1. P-doped GaAs (F-43m, 6.9×10²⁰ cm⁻³, 3.12% of As sites substituted), periodic dopants in charge state q = 0, undoped lattice parameters from r2SCAN: DFT-r2SCAN (remark: not checked against measurements) calculated energy gap change attributable purely to doping-induced lattice strain 0.030 eV
2. cubic BN (F-43m) with Si at 1.56% of the N positions and a dopant density of 1.3 × 10²¹ /cm³, neutral dopants in a periodic supercell, lattice constants fixed at the undoped r2SCAN values, 3m site symmetry, without SOC: DFT-r2SCAN (remark: not checked against measurements; another form is close in energy, and other methods may prefer it) calculated centroid of the majority-spin Si p-derived in-gap level, measured from the valence band maximum 1.60 eV, calculated lower edge of the majority-spin Si p in-gap level relative to the valence band maximum 1.45 eV, calculated top of the majority-spin Si p level in the gap above the valence band edge 1.78 eV, occupation of the in-gap majority-spin Si p state 100 %, Si projection of the majority-spin Si p-like in-gap band 26 %